{"formula": "WBr4* → WBr3* + Br* on the Si-terminated tetragonal WSi2(112) surface", "xc": "rev-vdW-DF2", "remark": "the saddle has no imaginary mode on a rigid slab; the saddle is mainly another motion than the bond's breaking; further bonds break past the saddle", "tungsten-bromine distance in the activated complex (bond being broken) [angstrom]": 2.88, "net Bader charge of the adsorbate at the transition state [e]": -1.06, "ZPVE correction to the forward barrier height [eV]": -0.01}
{"formula": "surface reaction WBr5(ads) + Al(ads) → WBr4(ads) + AlBr(ads) on W(110)", "xc": "rev-vdW-DF2", "remark": "the saddle has no imaginary mode on a rigid slab; close to its periodic image, so may depend on the cell's size; further bonds break past the saddle", "tungsten-bromine distance in the activated complex (bond being broken) [angstrom]": 2.71, "Br-Al separation at the saddle point for the nascent bond [angstrom]": 3.10, "net Bader charge of the adsorbate at the transition state [e]": -1.03}